First-principles data

formula & symmetry & case & method & remark & extrinsic diffusion activation energy (fixed vacancy concentration) [eV] \\
\hline
Mo$_{2}$C & No. 60 & vacancy-mediated W diffusion, replacing molybdenum, paired with a molybdenum vacancy, with a < c < b & PBEsol on r²SCAN geometries & the same calculation in r2SCAN missed its lab check & 2.77 \\
TaSi$_{2}$ & No. 180 & vacancy-mediated Mo diffusion, substitutional on the Ta site, paired with V_Ta & PBEsol on r²SCAN geometries & the same calculation in r2SCAN missed its lab check; an upper bound; a lower path may be missing & 5.57 \\
WC & No. 187 & vacancy-mediated Ni diffusion, substitutional on the C site, paired with V_C & optB86b-vdW on r²SCAN geometries & the same calculation in r2SCAN missed its lab check & 2.14 \\
TaC & No. 225 & vacancy-mediated Pt diffusion, substitutional on the C site, paired with V_C & optB86b-vdW on r²SCAN geometries & the same calculation in r2SCAN missed its lab check & 3.24 \\
Ta$_{2}$C & No. 164 & vacancy-mediated Ni diffusion, substitutional on the Ta site, paired with V_Ta & optB86b-vdW on r²SCAN geometries & the same calculation in r2SCAN missed its lab check & 2.37 \\
AlNi & No. 221 & vacancy-mediated Ta diffusion, substitutional on the Al site, paired with V_Al & DFT-r2SCAN & this method missed its lab check; an upper bound & 1.81 \\
W$_{2}$C & No. 162 & vacancy-mediated Mo diffusion, substitutional on the W site, paired with V_W & PBEsol on r²SCAN geometries & the same calculation in r2SCAN missed its lab check & 2.78 \\
TiSi$_{2}$ & No. 70 & vacancy-mediated Zn diffusion, on the Si sublattice, in a pair with one Si vacancy, cell setting with a < b < c & PBEsol on r²SCAN geometries & the same calculation in r2SCAN missed its lab check & 0.70 \\